| Crystal | Space group | Case | Method | Remark | Calculated band gap Eg [eV] | experiment |
|---|---|---|---|---|---|---|
| PdPt3Se8 | #148 | +2.4% biaxial strain in the (0001) plane | HSE06 | - | 0.0 | - |
| FeIr8 | #139 | +3% biaxial strain in the (001) plane | MVS | - | 0.0 | - |
| Sr2LiAuP2 | Pmm2 | - | HISS+SOC | - | 0.2 | - |
| pentaniobium trisilicide | #140 | at 12 GPa | HSE06 | - | 0.0 | Nb5Si3 (I4/mcm) at ambient pressure: band gap 0 eV (metallic, no gap) |
| GeSeTe | #71 | at 1.5 GPa | r2SCAN+D3(BJ) | - | 0.0 | - |
| Al3PtCu | #160 | at 2.5 GPa | PBEsol | - | 0.0 | - |
| Sr2IrPtO6 | P-3m1 | - | PBEsol | - | 0.0 | - |
| ordered In0.5Al0.5Sb | #160 | - | HSE06 | - | 1.0 | - |
| Co2Ni2GeSi | P4mm | - | TM | - | 0.0 | - |
| Nb2Mo5W5 | P2/c | - | r2SCAN+SOC | - | 0.0 | - |
| MnFe6 | C2/m | +3% uniaxial strain along [010] | PBEsol | not the ground state; doubtful | 0.0 | - |
| magnesium aluminum oxide | #160 | -2.4% uniaxial strain along [11-20] | HSE06 | - | 6.7 | - |
| InZnVF6 | #149 | no spin | revM06 | - | 5.0 | - |
| LaCu2O4 | #88 | - | HSE06 | - | 0.0 | - |
| BaLa2Co | #166 | - | PBEsol+DMFT | - | 0.0 | - |
| KLiSn4Cl10 | #97 | - | HSE06@PBE | - | 3.7 | - |
| NbAg3 | P4/nmm | on the lattice of HfAg3 | PBEsol | - | 0.0 | - |
| Ga2STe2 | #44 | -0.75% biaxial strain in the (100) plane | DSH | - | 2.5 | - |
| KAgZn2F6 | #123 | - | PBE0 | - | 5.5 | - |
| Ba2AsBr | #166 | - | PBEsol+D3(BJ) | - | 1.2 | - |
| WC-type molybdenum monocarbide | - | +2% uniaxial strain along [1-100] | LDA | - | 0.0 | unstrained MoC (phase not stated): band gap 0 eV (a metal, no gap) |
| WZr2S4Se2 | P-6m2 | - | HSE06+D3(BJ) | - | 0.0 | - |
| strontium tin oxide | #74 | - | HSE06 | - | 3.5 | SrSnO3 (Pnma): band gap 4.0 eV (approximate value) |
| C4H7BrINTe2 | #9 | +2% uniaxial strain along [001] | LDA | - | 1.7 | - |
| CoNi3Si4 | #26 | -3% biaxial strain in the (001) plane | LDA | - | 0.0 | - |
| MnNi5Ga4 | #123 | - | HSE06 | - | 0.0 | - |
| LaAlGeN2O2 | #156 | - | HSE06 | - | 1.8 | - |
| LuNi2Ge2 | #139 | on the lattice of UNi2Ge2 | r2SCAN | - | 0.0 | - |
| magnesium germanium diphosphide | #38 | - | r2SCAN | - | 0.0 | MgGeP2 (sphalerite, F-43m): band gap 2.0 eV |
| InScPt2Ga2 | #164 | at 5 GPa | HSE06 | - | 0.0 | - |
| Al2TeS4 | C2/m | on the lattice of In2TeS4 | LDA | - | 1.2 | - |
| Co21Ga2B6 | #225 | at 8 GPa | PBEsol+DMFT | - | 0.0 | - |